Computed values

| formula | system | theory | remark | optical relative permittivity parallel to a | ε<sub>∞</sub> (E ∥ b) | ε^∞_cc |
|---|---|---|---|---|---|---|
| anatase TiO<sub>2</sub> supercell of 16 formula units with 2 Ti replaced by La and 1 O vacancy | lowest arrangement found, stress-free, space group P1, the ideal anatase cell's axes a ≤ b | DFT (PBEsol) | the same calculation in PBEsol on the r2SCAN+rVV10 structure missed its lab check; the anatase cell is partly reconstructed; functionals give different space groups | 6.39 | 6.02 | 5.79 |
| rutile phase of TiO<sub>2</sub> | (100) film at -0.5% biaxial strain, space group Pnnm, the ideal rutile cell's axes | DFT (PBEsol) | the same calculation in PBEsol on the r2SCAN+rVV10 structure missed its lab check; its symmetry isn't settled | 7.35 | 7.28 | 8.83 |
| RP-structured Sr<sub>4</sub>Ti<sub>3</sub>O<sub>10</sub> | (001) film clamped to the lattice of SrRuO3, space group Cmce, the ideal Ruddlesden-Popper cell's axes a ≤ b | DFT (LDA) | the same calculation in PBEsol on the r2SCAN+rVV10 structure missed its lab check; its symmetry isn't settled | 5.75 | 5.75 | 5.54 |
| rutile-phase TiO<sub>2</sub> with 1 substitutional Hf on the Ti sublattice per 8-formula-unit supercell | (110) film at 0% biaxial strain, space group C2/m, the ideal rutile cell's axes a ≤ b | DFT (PBEsol) | the same calculation in PBEsol on the r2SCAN+rVV10 structure missed its lab check; for one orientation of the dopants | 6.69 | 6.69 | 8.05 |
| rutile TiO<sub>2</sub> with 1 Ti replaced by Al and 1 interstitial hydrogen in a supercell of 8 formula units | lowest arrangement found, (110) film at 0% biaxial strain, space group P1, the ideal rutile cell's axes a ≤ b | DFT (LDA) | the same calculation in PBEsol on the r2SCAN+rVV10 structure missed its lab check | 6.52 | 6.62 | 7.57 |
| perovskite phase of SrSnO<sub>3</sub> | (001) film at +1% biaxial strain, space group Pnma, pseudocubic axes a ≤ b | DFT (PBEsol) | the same calculation in PBEsol on the r2SCAN+rVV10 structure missed its lab check | 4.57 | 4.57 | 4.51 |
| perovskite BaTiO3 with 1 Sn for Ti in 8 formula units | stress-free, space group R3m, pseudocubic axes a ≤ b ≤ c | DFT (PBEsol) | the same calculation in PBEsol on the r2SCAN+rVV10 structure missed its lab check | 5.72 | 5.72 | 5.72 |
| anatase TiO<sub>2</sub> supercell of 8 formula units with 2 Ti replaced by Ga and 1 O vacancy | lowest arrangement found, stress-free, space group C2/m, the ideal anatase cell's axes a ≤ b | PBEsol on r²SCAN+rVV10 geometries | this method missed its lab check; the anatase cell is probably only metastable | 5.70 | 5.12 | 5.29 |
| rutile TiO<sub>2</sub> codoped with 1 La_Ti and 1 Ta_Ti per 16 f.u. | lowest arrangement found, stress-free, space group P1, the ideal rutile cell's axes a ≤ b | DFT (LDA) | the same calculation in PBEsol on the r2SCAN+rVV10 structure missed its lab check; the rutile cell is partly reconstructed; the rutile cell can't hold a distortion that may lower it | 6.84 | 6.92 | 8.02 |
| rutile TiO2 with 4 Sn for Ti in 8 formula units | one quasi-random cell, stress-free, space group Cm, the ideal rutile cell's axes a ≤ b | DFT (PBEsol) | the same calculation in PBEsol on the r2SCAN+rVV10 structure missed its lab check | 5.47 | 5.47 | 6.42 |
| rutile phase of TiO<sub>2</sub> | (110) film clamped to the lattice of SnO2, space group Ima2, the ideal rutile cell's axes a ≤ b | DFT (PBEsol) | the same calculation in PBEsol on the r2SCAN+rVV10 structure missed its lab check | 6.84 | 6.84 | 6.67 |
| MgO in the B1 (NaCl) phase | (111) film at +1% biaxial strain, space group R-3m, pseudocubic axes a ≤ b ≤ c | PBEsol on r²SCAN+rVV10 geometries | this method missed its lab check | 3.17 | 3.17 | 3.17 |